DFT results

| Crystal | Symmetry | System | Theory | Remark | Result |
|---|---|---|---|---|---|
| VPd3 | Pm-3m | (211) surface | DFT-r2SCAN | - | work function 4.49 eV |
| Na2CoP2O7 | P-421m | - | r2SCAN+U | - | shear modulus 17 GPa; Young's modulus 45 GPa |
| Ca24Ru5VO36 | P-3, trigonal | - | DFT-r2SCAN | without LO-TO splitting | highest zone-center phonon 644 cm⁻¹ |
| CaSnGeO5 | C2/c, monoclinic | - | DFT-HSE06 | - | calculated band gap 4.52 eV |
| VCd3Zn4Sn8Sb16 | P1 | - | r2SCAN+rVV10 | the magnetic order is undecided | largest atomic moment 2.41 μB; magnetisation 0.03 T; lead of parallel spins over the best other order 1 meV per magnetic atom |
| CuPt-ordered Ga2AsP | R3m | neutral Ga vacancy | DFT-r2SCAN | - | change of the net moment by a vacancy 0.74 μB |
| Ba7PdTa16O48 | P31m, trigonal | - | B3LYP | - | calculated band gap 3.09 eV |
| In5Sn2Bi5 | C2/m | (201) surface | r2SCAN+rVV10 | - | surface energy 0.32 J/m² |